Calculated properties

the reaction HCOOH* → CHOH* + O* on Ir(111) precovered with 1.9 acac per nm², 1.61 nm² cell, acac: acetylacetonate by r²SCAN+rVV10//rev-vdW-DF2 (remark: not checked against measurements) → reaction energy at infinite separation of the adsorbed species 0.05 eV
zinc telluride, Al atom occupying a Zn lattice site, net charge +1 e by DFT-r2SCAN → direction-independent on-site spring constant k of aluminum 8.2 eV/Å²
beta-Ga2O3 [C2/m], Ca on Ga's site next to interstitial Li, charge +1, spin 1/2, on the Ga site with 6 O at a mean 2.00 Å, about C1 symmetry, nucleus: O with 3 Ga at 1.84 to 1.97 Å, 2.78 Å from the atom with the most spin by PBEsol on HSE06 geometries → isotropic ¹⁷O hyperfine constant A$_{iso}$ -11.8 MHz, anisotropic part b of the ¹⁷O hyperfine interaction (A∥ = a$_{iso}$ + 2b) -18.8 MHz, ¹⁷O quadrupole coupling constant 3.16 MHz, integrated spin magnetization in the atom's Voronoi volume 0.119 electrons
amorphous SiO2 with 4.1 OH per nm², etch step (*O)2Si(OH)2 + HF(g) → (*O)2SiF(OH) + H2O(g) (HF replacing OH), at a site where one Si atom starts bonded to O at 1.60, O at 1.63, O at 1.64, O at 1.64 Å, 1.45 nm² cell by ωB97M-V//r²SCAN+rVV10 with a CCSD(T) cluster correction (remark: not checked against measurements; one patch of a glass that a learned potential made; one site of one small amorphous model; the surface is metastable, as it has a lower form) → adsorption energy of the unreacted molecule (negative = exothermic) -0.69 eV
Hf$_{0.5}$Zr$_{0.5}$O$_{2}$ in the monoclinic P21/c phase, anion-codoped with N (1.56% of anion sites) and F (1.56% of anion sites), no applied stress, one SQS realization with cell contents Hf$_{16}$Zr$_{16}$O$_{62}$NF by HSE06 on r²SCAN+rVV10 geometries (remark: not checked against measurements) → calculated energy gap (counting any defect levels) 5.06 eV
amorphous CaMgSi2O6, reaction Mg-O + NH3 → Mg-NH2 + H-O of one molecule with one Mg-O bond, at one 1.96 Å bond picked as typical, with the attacked Mg bonded to 4 O, and the leaving O to 1 Si, 1 Mg and 1 Ca at angles of 104° and 127° to the bond by r²SCAN on r²SCAN+rVV10 geometries (remark: barely checked against measurements; a learned potential made the glass; other bonds change too; probably about 0.2 eV too low, to judge by coupled cluster on molecules; the search is unsure in glasses with a metal; the attacked bond doesn't fully break) → saddle-point energy (isolated molecule + pristine glass taken as zero) 1.98 eV
amorphous HfO$_{2}$/monolayer WSe$_{2}$ stack, Hf atom (bonded to 1 H at 1.87 Å and 6 O at 2.03 to 2.51 Å; bonded to the added H; 2.7 Å into the amorphous HfO2 from the interface) at interstitial H (charge -1; 1.2 Å into the amorphous HfO2 from the interface) in a stack by r²SCAN ΔSCF on HSE06+D3(BJ) geometries (remark: atoms' shifts narrowly missed their lab check; one small model of the interface; the frozen core made Hf's shifts 21% too large in test molecules) → Hf 4f CLS vs. the same atom with the defect absent -1.00 eV
amorphous InZnO_x (In/Zn = 1/1), O atom (bonded to 2 In and 2 Zn; 2.71 Å from the defect) at interstitial H (charge -1; as H on metal; nearest metals Zn at 1.6 Å, Zn at 1.6 Å, In at 2.9 Å, In at 2.9 Å and In at 3.2 Å) by HSE06 on r²SCAN geometries (remark: such values missed their lab check; a learned potential made the glass; usually not the lowest form at this charge; includes a lasting rearrangement of the glass) → oxygen-17 quadrupolar coupling C_Q 1.28 MHz
tantalum disilicide [P6$_{2}$22], freestanding 1.2 nm thick membrane with (10$\bar{1}$0) surface orientation, made, 17 atomic planes, both surfaces truncated at the Si plane 0.66 Å above the next Si plane by PBEsol on rescaled r²SCAN geometries (remark: not checked against measurements) → per-atom excess energy E$_{exc}$ vs. bulk (0 K, extra atoms vs. diamond Si) 0.318 eV atom⁻¹, nominal-area surface energy γ (0 K, excess atoms at the chemical potential of bulk Si in the diamond structure) 2.13 J/m²
bixbyite In2O3 [Ia-3], Zn on In's site next to a vacancy of In, on the In site with 6 O neighbours at a mean 2.18 Å and the In site with 6 O neighbours at a mean 2.19 Å, net spin 2 μB at charge 0 and 1 μB at charge -1 by DD-r²SCAN (remark: such values missed their lab check) → vertical photoionisation energy for electron release from charge state -1 2.89 eV
diffusion of the pair of substitutional S and a vacancy on Si sites along the coincidence interface of tetragonal WSi2(110) with N-terminated TiN(111), lattices matched 4:9 by surface cells, in-plane rotation 0.2°, TiN lattice strained to fit by 1.2% and 0.4% by RPBE (remark: the same calculation in r2SCAN missed its lab check; an idealized interface) → point-defect segregation energy from bulk WSi$_{2}$ (negative if exothermic) -1.54 eV
sodium and aluminum co-doped zinc blende ZnO, 25 at.% Na and 25 at.% Al on the cation sublattice, no applied stress, one SQS realization with cell contents Zn$_{24}$Na$_{12}$Al$_{12}$O$_{48}$ by DFT (LDA) (remark: not checked against measurements) → total energy difference with respect to the wurtzite phase 27.5 meV per formula unit
bare RuAl(110), ordered monolayer of the carboxylic acid C12H25NO2 (R-COOH → RCOO* + ½ H2, R = 11-aminoundecyl), 3.99 molecules per nm², 1 per cell by optB88-vdW on rev-vdW-DF2 geometries (remark: not checked against measurements; r2SCAN+rVV10's magnetism here may be an artefact) → reaction energy per molecule relative to the uncoated surface and gas-phase molecules (negative = favorable) -2.83 eV
zinc-blende GaSb [F-43m], Cu on Ga's site, in its lowest form at each charge by DFT-HSE06 (remark: not checked against measurements) → relaxation volume in charge state -2 with the Fermi level at the valence band maximum -6.8 Å^3, relaxation volume in charge state -2 with the Fermi level at the conduction band minimum -55.9 Å^3, strain derivative of the defect formation energy, dE_f/dε, for biaxial tension in the (001) plane, q = -2, E$_{F}$ at the VBM 26 meV/%, formation energy strain slope, uniaxial tension ∥ [110], q = -2, E$_{F}$ − E$_{VBM}$ = 0 13 meV/%
α-aluminium oxide [R$\bar{3}$c], pair made of a C atom occupying an O lattice site and H at an interstitial site, spin magnetic moments of 1 and 0 μB in charge states -2 and -3, respectively by DFT-r2SCAN (remark: one charge is never the lowest (negative U); the pair isn't bound at some charges; such energies were too low in their lab check) → vertical optical emission energy, conduction band to defect, charge -2 before capture 0.13 eV, vertical photoionisation energy for electron release from charge state -3 4.57 eV, vertical photoluminescence energy for hole capture at charge -3 2.58 eV, vertical optical transition energy for hole ionization at q = -2 7.03 eV
Ga vacancy near the SiO$_{2}$/Al$_{0.25}$Ga$_{0.75}$N interface, polar faces, d = 1.2 Å from interface 2 into Al$_{0.25}$Ga$_{0.75}$N, (000$\bar{1}$) N-face of Al$_{0.25}$Ga$_{0.75}$N abutting SiO$_{2}$, NN: 4 N by DFT-r2SCAN (remark: one site in one model; includes a wider rearrangement of the stack; not converged with the cell's size; the same calculation in HSE06 missed its lab check) → thermodynamic charge transition level ε(+2/+1) referenced to the Al$_{0.25}$Ga$_{0.75}$N valence band maximum 1.35 eV
solid Hf(C14H25N2)2(NMe2)2 (C14H25N2 has SMILES CC(=NC1CCCCC1)[N-]C1CCCCC1), molecular crystal, space group P21/c, 4 formula units per primitive cell, hypothetical packing copied from the Zr analogue by rev-vdW-DF2 → crystal density 1.419 g/cm^3, unit-cell length along the unique axis 31.806 Å
gas-phase ligand exchange Sc(Me-amd)Cp2 + AlCl3 → ScCp2Cl + Al(Me-amd)Cl2, Me-amd: N,N'-dimethylacetamidinate by ωB97X-D3(BJ) → 298 K reaction entropy at 1 bar 9.3 J/(mol K), ΔZPE of reaction 3.9 kJ/mol
an O vacancy near the interface of amorphous SiO2 on β-Ga2O3(-201), 5.1 Å into the amorphous SiO2 from interface 1, total charge 0, reaction: Si-Si + a free H atom → Si• + H-Si, or a bridge of H by DFT-r2SCAN (remark: one path at one site in one model; not checked against measurements) → TS energy vs. the neutral site alone plus a free H atom 0.04 eV, E$_{final}$ (ref. neutral site + isolated H atom) -1.26 eV
heavily doped AlP (F-43m) with 1.56% substitution of P by Ge ([Ge] = 3.8×10²⁰ cm⁻³), neutral dopant in a 3m configuration, repeated periodically, cell clamped at the dopant-free r2SCAN lattice, SO coupling ignored by LAK on r²SCAN geometries (remark: not checked against measurements; another form is close in energy, and other methods may prefer it) → calculated eigenvalue gap between occupied and empty bands of the doped system on the k-mesh used 0.516 eV
tungsten monocarbide [P$\bar{6}$m2], WC structure, sheared on the (11$\bar{2}$2) plane in the [$\bar{1}$$\bar{1}$23] direction, all other stresses zero by DFT-PBEsol → true stress in shear at 21% strain 67.9 GPa, true stress in shear at 24.5% strain 74.2 GPa, true stress in shear at 28% strain 76.7 GPa, true stress in shear at 31.5% strain 76.0 GPa, true stress in shear at 35% strain 65.9 GPa
carbon [Fd$\bar{3}$m], substitutional Na, charge -2, spin 1/2, about C3v symmetry, nucleus: C with 4 C at 1.52 to 1.54 Å, 3.63 Å from the atom with the most spin, mean of 3 alike by DFT-HSE06 → smallest-magnitude principal value of the ¹³C hyperfine tensor 9.38 MHz, ¹³C hyperfine principal value A$_{2}$ (intermediate in magnitude) 9.63 MHz, A(¹³C) principal value (largest in magnitude) 14.8 MHz, core contribution to A$_{iso}$(¹³C) -1.33 MHz
amorphous Ga-Zn oxide (Ga:Zn = 1:2), O atom (bonded to 1 Ga and 3 Zn at 1.86 to 2.11 Å), defect-free, quenched sample 3 by r²SCAN with semicore states (remark: such values missed their lab check; a learned potential made the glass; the sign means little, as η is near 1) → oxygen-17 quadrupolar coupling C_Q -3.40 MHz
α-stannous oxide, pair made of a F atom occupying an O lattice site and H at an interstitial site, charge 0, atom: O with 4 Sn at 2.20 to 2.30 Å and 1 F at 2.80 Å, 2.6 Å from the defect by DFT-r2SCAN → ground-state partial charge on oxygen from Bader analysis -1.31 e, defect-induced change in the Bader charge on oxygen 0.01 e
interstitial H in amorphous InGaZnO4 of low density (4.75 g/cm³), Fermi level at the conduction band minimum, against ½H2 by HSE06 (relaxed in HSE06) (remark: a learned potential made the glass; the activation energy is too high, to judge by measurements) → spread (σ) between samples of the lowest formation energy plus long-range migration barrier, charge +1 0.16 eV
hydroxylated ($\bar{1}$11)-oriented monoclinic HfO$_{2}$ surface with 2.3 × 10¹⁴ terminal and 2.3 × 10¹⁴ bridging OH per cm², band of the bend of CH bonded to two C and Ru (the 5th highest in wavenumber of 6 such; 2 modes per cell) at the reacting site after the step O-H* + RuCp2 → O-Ru(C5H5)* + CpH, cell area 1.3 nm² by r²SCAN+rVV10 (remark: such values missed their lab check in r2SCAN+rVV10; the product may have lower forms) → min. harmonic freq. in the band 915 cm^-1, highest harmonic normal-mode frequency within the band 927 cm^-1
Ti-doped tetragonal Hf$_{0.75}$Zr$_{0.25}$O$_{2}$ (P42/nmc) with 6.25% of the cation sites substituted, no applied stress, one SQS realization with cell contents Hf$_{23}$Zr$_{7}$Ti$_{2}$O$_{64}$ by DFT-HSE06 (remark: not checked against measurements; the tetragonal cell is distorted, and is tetragonal only on average; the cell is held, and may deform if free) → orientationally averaged ε$_{∞}$ 4.56
V_Ga-H complex near the interface of Al2SiO5 on GaN(0001), depth 3.5 Å in the GaN, Ga-polar (0001) face against Al2SiO5, interface 1 by HISS (remark: one site in one model; the same calculation in HSE06 missed its lab check) → thermodynamic charge transition level ε(-1/-2) referenced to the GaN valence band maximum 2.35 eV
InAs(110) clean surface, neutral O atom on As's site, 1.57 nm² surface cell by rev-vdW-DF2//r²SCAN+rVV10 (remark: r2SCAN+rVV10 missed its lab check) → segregation energy from the 6th layer to the outermost layer, negative when segregation is favoured -0.48 eV, segregation energy from the 6th to the 2nd atomic layer, negative if favorable -0.18 eV, energy change on moving the atom from the sixth layer to the third layer 0.08 eV, E$_{seg}$(6→4), negative = favourable -0.04 eV
(100) HfF$_{4}$, ligand transfer F* + SiBr4 → Br* + SiFBr3, which hands Br to a top Hf atom (originally bonded to 6 F), 1.52 nm² surface cell by r²SCAN+rVV10 (remark: not checked against measurements; the product has a lower form) → energy of the separated products relative to the most strongly bound state found 0.97 eV
an O vacancy near the interface of SiO2 on Si(111), 2.2 Å into the amorphous SiO2 from interface 2, at a site bonded to 2 Si by DFT-HSE06 (remark: one site in one model; the carrier is trapped on other atoms nearby; its rebonding leaves an atom further out short of a bond; this method missed its lab check) → Fermi-contact term A$_{iso}$ for Si-29, atom of highest spin density, q = +1 -271.1 MHz
trimolybdenum silicide [Pm$\bar{3}$n], Cl$_{\mathrm{i}}$ migration by r²SCAN+rVV10 + harmonic transition-state theory on rescaled r²SCAN geometries and vibrations (remark: not checked against measurements; one hop wasn't confirmed by a DFT saddle, so a barrier may be higher; most of the impurity would be trapped at vacancies, so a measured diffusivity would be lower) → log₁₀ D (D in m²/s) at 100 °C -10.6, log₁₀ D (D in m²/s) at 400 °C -9.0, log₁₀ D (D in m²/s) at 800 °C -8.3, apparent activation energy of the diffusion coefficient at 400 °C 0.25 eV, log10 D$_{0}$ (D$_{0}$ in m²/s, T = 400 °C) -7.1